First-principles data

Q: What does r2SCAN+rVV10 give for a Pca2_1 Hf0.5Zr0.5O2(111) ferroelectric capacitor with Pt(111) electrodes under short-circuit boundary conditions (6 cation planes thick, ordered alloy, fcc Pt strained to fit the film, abrupt single-domain model, polarization counted from cubic fluorite, with 1/2 O added and 1/2 H added for each outermost cation at its top interface, polarized toward the top interface, at the interface that the polarization points away from) (remark: not checked against measurements; an electrode reconstructed)?
A: The d(outermost film cations–first electrode plane) is 3.04 Å, the rumpling of the electrode's first atomic plane is 0.15 Å, the QTAIM charge per unit area on the closer half of the electrode is 0.51 e/nm², the average Bader charge per O atom in the film's outermost O layer is -1.21 e and the greatest out-of-plane protrusion of the film's O atoms past its interfacial cation layer is 1.10 Å.

Task: estimate the r2SCAN+rVV10 result for a short-circuited metal-ferroelectric-metal capacitor with (001)-oriented Pca21 Hf0.5Zr0.5O2 and RuAl(110) electrodes (8 cation planes thick, ordered alloy, CsCl-type RuAl strained to fit the film, abrupt single-domain model, polarization counted from cubic fluorite, with 1/2 O removed for each outermost cation at its top interface, polarized away from the top interface, at the interface that the polarization points toward) (remark: not checked against measurements; the film reconstructed here).
Answer: d(outermost film cations–first electrode plane) 2.44 Å, rumpling of the electrode's first atomic plane 0.47 Å, QTAIM charge per unit area on the closer half of the electrode 0.44 e/nm², average Bader charge per O atom in the film's outermost O layer -1.38 e and greatest out-of-plane protrusion of the film's O atoms past its interfacial cation layer 0.93 Å

Task: estimate the r2SCAN+rVV10 result for a capacitor stack at 0 V (film: wurtzite AlN (0001), both electrodes: Ru (0001)) (8 cation planes thick, hcp Ru strained to fit the film, abrupt single-domain model, with 2/3 N added for each outermost cation at its top interface, polarized toward the top interface, at the interface that the polarization points away from) (remark: not checked against measurements).
Answer: d(outermost film cations–first electrode plane) 2.64 Å, rumpling of the electrode's first atomic plane 0.05 Å, QTAIM charge per unit area on the closer half of the electrode 2.91 e/nm², average Bader charge per N atom in the film's outermost N layer -2.08 e and greatest out-of-plane protrusion of the film's N atoms past its interfacial cation layer 0.57 Å

Task: estimate the r2SCAN+rVV10 result for a short-circuited Ru(0001)/HfO2(111)/Ru(0001) capacitor with a polar Pca2_1 film (6 cation planes thick, hcp Ru strained to fit the film, abrupt single-domain model, polarization counted from cubic fluorite, with 1/2 O added and 1/2 H added for each outermost cation at its top interface, polarized away from the top interface, at the interface that the polarization points toward) (remark: not checked against measurements).
Answer: d(outermost film cations–first electrode plane) 2.82 Å, rumpling of the electrode's first atomic plane 0.16 Å, QTAIM charge per unit area on the closer half of the electrode -0.67 e/nm², average Bader charge per O atom in the film's outermost O layer -1.27 e and greatest out-of-plane protrusion of the film's O atoms past its interfacial cation layer 0.80 Å

Task: estimate the r2SCAN+rVV10 result for a short-circuited W(110)/ZrO2(001)/W(110) capacitor with a polar Pca2_1 film (8 cation planes thick, bcc W strained to fit the film, abrupt single-domain model, polarization counted from cubic fluorite, with 1/2 O added and 1/2 H added for each outermost cation at its top interface, polarized away from the top interface, at the interface that the polarization points away from) (remark: not checked against measurements).
Answer: d(outermost film cations–first electrode plane) 3.09 Å, rumpling of the electrode's first atomic plane 0.23 Å, QTAIM charge per unit area on the closer half of the electrode 8.01 e/nm², average Bader charge per H atom in the film's outermost H layer -0.46 e, average Bader charge per O atom in the film's outermost O layer -1.22 e and greatest out-of-plane protrusion of the film's H atoms past its interfacial cation layer 2.08 Å

Q: What does r2SCAN+rVV10 give for a shorted MIM capacitor with a wurtzite Al0.67Sc0.33N(0001) dielectric and Mo(110) electrodes (8 cation planes thick, ordered alloy with zigzag chains of the rarer cation, bcc Mo strained to fit the film, single domain, with 1/3 O added for each outermost cation at its top interface, polarized toward the top interface, at the interface that the polarization points away from) (remark: not checked against measurements; an interface reacted)?
A: The d(outermost film cations–first electrode plane) is 2.55 Å, the rumpling of the electrode's first atomic plane is 0.29 Å, the QTAIM charge per unit area on the closer half of the electrode is 3.32 e/nm², the average Bader charge per N atom in the film's outermost N layer is -2.01 e and the greatest out-of-plane protrusion of the film's N atoms past its interfacial cation layer is 0.86 Å.

Q: What does r2SCAN+rVV10 give for a short-circuited Mo(110)/HfO2(001)/Mo(110) capacitor with a polar Pca2_1 film (8 cation planes thick, bcc Mo strained to fit the film, abrupt single-domain model, polarization counted from cubic fluorite, with 1/2 N added for each outermost cation at its top interface, polarized away from the top interface, at the interface that the polarization points toward) (remark: not checked against measurements)?
A: The d(outermost film cations–first electrode plane) is 2.58 Å, the rumpling of the electrode's first atomic plane is 0.39 Å, the QTAIM charge per unit area on the closer half of the electrode is -0.27 e/nm², the average Bader charge per O atom in the film's outermost O layer is -1.26 e and the greatest out-of-plane protrusion of the film's O atoms past its interfacial cation layer is 0.85 Å.

Task: estimate the r2SCAN+rVV10 result for a ferroelectric Pca2_1 ZrO2(001) film sandwiched between Ti-terminated TiN(111) electrodes under short-circuit conditions (8 cation planes thick, rock-salt TiN strained to fit the film, abrupt single-domain model, polarization counted from cubic fluorite, with 1/2 O added for each outermost cation at its top interface, polarized away from the top interface, at the interface that the polarization points away from) (remark: not checked against measurements).
Answer: d(outermost film cations–first electrode plane) 2.82 Å, rumpling of the electrode's first atomic plane 0.14 Å, QTAIM charge per unit area on the closer half of the electrode 8.96 e/nm², average Bader charge per O atom in the film's outermost O layer -1.41 e and greatest out-of-plane protrusion of the film's O atoms past its interfacial cation layer 1.65 Å